| Compound | Symmetry | System | Method | Remark | Result |
|---|---|---|---|---|---|
| amorphous SiO2 with 4.1 OH/nm² | - | reaction O-H* + PCl3 → O-PCl2* + HCl, 1.45 nm² cell | ωB97M-V//r²SCAN+rVV10 with a CCSD(T) cluster correction | not checked against measurements; one patch of a glass that a learned potential made; the slab has a lower form | reaction energy before product desorption, relative to the separated reactants -0.53 eV; reaction energy to the fully separated products, referenced to the separated reactants -0.23 eV; desorption energy E_des of the gas-phase product 0.30 eV |
| amorphous Si2N2O | - | one N2 molecule, at one cell's lowest site, centred 2.62 Å from the nearest atom of the undisturbed glass, closest contact N to O 2.55 Å | PBE0-D3(BJ) on r²SCAN+rVV10 geometries | not checked against measurements; a learned potential made the glass; for the intact gas, which may also react with the glass | solution energy E_sol (gas-phase reference, negative = bound) 0.19 eV |
| amorphous InGaZnO4 | - | O atom (bonded to 1 In, 2 Ga and 1 Zn; 2.65 Å from the defect) at an O vacancy (charge 0; the missing O was bonded to 3 In and 1 Zn; nearest metals Zn at 1.6 Å, In at 2.0 Å, In at 2.3 Å, In at 2.5 Å and Zn at 3.0 Å) | LAK on r²SCAN geometries | such values missed their lab check; a learned potential made the glass; the sign means little, as η is near 1 | ¹⁷O quadrupole coupling constant (C_Q) -0.97 MHz |
| LuRu3B2 | No. 191 | - | r²SCAN with spin–orbit coupling | not checked against measurements; the lattice has imaginary phonons at 295 K in one or more functionals | specific Sharvin conductance, (0001) plane 0.773 ×10¹⁵ S/m²; specific Sharvin conductance, (10-10) plane 0.561 ×10¹⁵ S/m²; specific Sharvin conductance, (11-20) plane 0.562 ×10¹⁵ S/m²; specific Sharvin conductance, (10-11) plane 0.725 ×10¹⁵ S/m²; direction-averaged specific Sharvin conductance 0.651 ×10¹⁵ S/m² |
| gas-phase dissociative electron attachment e⁻ + Ti(NEt2) → Ti + NEt2⁻ | - | - | r²SCAN-D4//ωB97X-D3(BJ) | not checked against measurements; a ground state's spin is unsure | thermochemical reaction threshold ΔE(0 K) 2.88 eV |
| silicon (100) surface in the 2×1 reconstruction with one chlorine atom bonded to each dimer atom | - | Hf atom (in Br3Hf; bonded to 3 Br, and to Cl of the surface) of reacted HfBr4 (split into Br3ClHf (with Cl from the slab, with no bond to the surface) and Br (on Si)), coverage 0.85 per nm² | HSE06 ΔSCF on r²SCAN+rVV10 geometries | not checked against measurements; other products may be lower; less sure for a transition metal in a compound | Hf 4f7/2 BE shift from Hf with 4 bonded Br neighbors in HfBr4 vapor -0.96 eV |
| clean W(110) | - | surface W atom (bonded to H and 10 W, and to C and Pt of the adsorbate; 0.1 Å above the adsorbate-free surface's top heavy atom) beside reacted Pt(MeCp)Me3 (split into C8H13Pt (on W) and CH3 (on W)), coverage 0.88 per nm² | RPBE ΔSCF on r²SCAN+rVV10 geometries | its lab check passed, but had no case like this; other products may be lower | Fermi-referenced W 4f7/2 XPS binding energy calibrated to a single measured peak 31.34 eV; W 4f7/2 binding energy shift relative to the substrate peak -0.05 eV |
| BP | F-43m | perfect screw dislocation, Burgers vector 1/2⟨110⟩, line along ⟨110⟩, lowest core structure found, dipole array with cores 16 Å apart | r2SCAN meta-GGA | not checked against measurements; a split core, whose energy depends on the cell; the lowest core is split in two, so its energy depends on the cell | dislocation core energy per unit length (core radius rc = b) 0.719 eV/Å; total dislocation energy per unit length, core plus elastic 1.614 eV/Å |
| AlF on Mo(111) | - | - | RPBE//rev-vdW-DF2 | the same calculation in rev-vdW-DF2 missed its lab check on binding energies | ΔG_ads (harmonic approximation, 200 °C, 10 Pa) -1.51 eV; ΔG_ads (harmonic approximation, 300 °C, 10 Pa) -1.26 eV; ΔG_ads (harmonic approximation, 400 °C, 10 Pa) -1.03 eV |
| In-substituted wurtzite Ga0.75Sc0.25N (8.33% cation-site substitution) | - | stress-free, one quasi-random Ga32Sc12In4N48 cell | r²SCAN+rVV10 | not checked against measurements | electromechanical coupling coefficient k_t² 7.5 % |
| perovskite-phase SrTiO3 with Ba occupying 1 of the Sr sites in 8 formula units | - | stress-free | HSE06 on r²SCAN+rVV10 geometries | not checked against measurements | E − 0.875 E(perovskite SrTiO3) − 0.125 E(perovskite BaTiO3) 10.4 meV per formula unit |
| CCN/RuSi(110) (CsCl-type, Ru/Si-terminated) | - | - | rev-vdW-DF2 | - | total net Bader charge summed over the adsorbate atoms -1.20 e; ΔΦ (after minus before adsorption) at one adsorbate per 0.97 nm² 1.02 eV; harmonic ν_max of the adsorbate 2137 cm⁻¹ |
| cyclo[C(CH2)CCCHCH] adsorbed on Sc/Si-terminated ScSi(010) (axes c < a < b) | - | - | RPBE//rev-vdW-DF2 | the same calculation in rev-vdW-DF2 missed its lab check | E_f (vs. CH4(g), H2(g)) 8.03 eV |
| the reaction P2* → 2 P* on Si-terminated tetragonal WSi2(112) | - | - | harmonic transition-state theory on RPBE//rev-vdW-DF2 | the surface itself rearranges | log10(k1/s⁻¹), forward step, T = 200 °C 8.7; log10(k1/s⁻¹), forward step, T = 300 °C 9.4; log10(k1/s⁻¹), forward step, T = 400 °C 9.9; log10 of the backward rate constant in site⁻¹ s⁻¹ at 300 °C and unit coverages 6.9 |
| Na2CdSn | No. 194 | r2SCAN structure | r2SCAN meta-GGA | its Fermi surface is small, so slight doping could change this greatly | average Fermi velocity 3.84 ×10⁵ m/s |
| initially bare TiN(100) after substitution of 2.8 N per nm², each by 2 O | - | removal of one surface atom as TiO(g), 0.71 nm² cell | r²SCAN+rVV10 | not checked against measurements; a rebuilt layer, which a real surface needn't reach; an upper bound | removal energy of the most easily removed site found, with surface species providing any ligands 6.28 eV |
| MoSi2-type Hf2Cu | - | r2SCAN structure | r²SCAN with spin–orbit coupling + Boltzmann transport with a constant mean free path | not checked against measurements | transverse orbital magnetoresistance Δρ/ρ at Bλ = 100 T nm (averaged over three axes) 1.3 %; transverse orbital magnetoresistance Δρ/ρ at Bλ = 1000 T nm (averaged over three axes) 45 %; orbital Δρ/ρ (B ∥ I, three-axis average, Bℓ = 100 T nm) 0.46 %; orbital Δρ/ρ (B ∥ I, three-axis average, Bℓ = 1000 T nm) 11 % |
| initially bare rutile SnO2(110), after replacing 4.7 O per nm² by 2 Cl each | - | removal of one surface atom as SnCl4(g), 1.29 nm² cell | HSE06//r²SCAN+rVV10 | not checked against measurements; an upper bound; sensitive to the slab's thickness | removal energy of the most easily removed site found, with surface species providing any ligands 2.74 eV |
| amorphous In-Ga-Zn oxide (In:Ga:Zn = 5:1:6) | - | Zn atom (bonded to 4 O; 3.00 Å from the defect) at an O vacancy (charge 0; the missing O was bonded to 1 In and 3 Zn; nearest metals In at 1.5 Å, Zn at 1.8 Å, Zn at 1.9 Å, Zn at 2.6 Å and Zn at 3.0 Å) | r2SCAN meta-GGA | not checked against measurements; a learned potential made the glass; with the core hole its sign may differ | Zn 1s binding energy shift without final-state effects, relative to the Zn average in the defect-free film 0.12 eV; initial-state Zn 1s core-level shift (CLS) from the same atom's binding energy in the pristine structure 0.12 eV |
| Ge–Ge bond scission in Ge(GeH3)(OH)2-GeH3 (Ge cluster model) by aqueous HF2⁻ in the presence of NH4⁺ | - | 3 further explicit waters, etchant at 1 mol/L, its parts already together, an alternative to the lowest path found, associative path | r²SCAN-D4/SMD//B3LYP-D4 | this method missed its lab check; ωB97M-V's barriers for Ge and SiGe are far above those from measured etch rates | activation free energy at 25 °C (largest rise from the reactants or any earlier minimum) 115.7 kJ/mol |
| plasma-free ALD of Ru on Ru(10-15) with Ru(CH2=CHCH=CH2)(C6H5C2H5) dosed first and H2 second | - | doses: 10 Pa for 2 s then 100 Pa for 10 s, with 5 s purges, PhEt: ethylbenzene | a mean-field microkinetic model on optB88-vdW//rev-vdW-DF2 (worse than guessing on published processes) | this model missed its lab check; every site acts as a step edge in the model; the precursor already loosens a ligand as it lands; the model has no sink for the precursor's carbon, so any that stays limits growth; no growth of Ru, with solid C favoured; that may be false, as this functional puts deposition too far uphill; not yet steady | net per-cycle Ru growth at 100 °C 0.016 atoms/nm² |
| the gas-phase dissociation Hf(O)H2 → HfH2 + O | - | - | PBE0-D3(BJ)//ωB97X-D3(BJ) | not checked against measurements | 0 K bond dissociation energy 7.78 eV |
| C dangling bond with three Si back bonds near the interface of SiO2 on 4H-SiC{0001} polar faces | - | 0.8 Å into the 4H-SiC from interface 2, the C face, (000-1), of 4H-SiC against SiO2, total charge 0, reaction: C-H + HF → C-F + H2 | r2SCAN meta-GGA | one path at one site in one model; not checked against measurements | EIS − [E(neutral passivated site) + E(HF, gas)] -0.24 eV; transition state (TS) energy with the non-interacting neutral passivated defect and HF gas molecule as the reference 5.00 eV; final-state energy relative to the isolated neutral passivated site and gas-phase HF 1.98 eV; ΔE of reaction, isolated reactants to isolated products 1.90 eV |
| α-gallium sesquioxide | - | B replacing Ga, neutral, B relaxed off the site | r2SCAN meta-GGA | - | on-site force constant of B along the softest direction 15.1 eV/Å²; B self-force constant in the principal direction of intermediate stiffness 39.5 eV/Å²; maximum principal value of the onsite force-constant tensor Φii of the boron atom 39.5 eV/Å² |